First-principles data

crystal	space group	system	method	remark	V/N [A^3/atom]
InTi5	P-62m, #189	+1% biaxial strain in the (0001) plane	GGA-PBEsol	-	17.5
Cu2SnTe3	Imm2	-0.8% biaxial strain in the (001) plane	PET-MAD-S 1.6 (machine-learned potential)	-	28.6
CaSe3	Cmcm	-	PET-OMat-S+D3(BJ) (machine-learned potential)	doubtful: it relaxed to a cell whose proportions differ from the given one's by over 8%	25.0
MgSbO2F	P21/m, #11	+2% uniaxial strain along [001]	r2SCAN+rVV10	-	13.1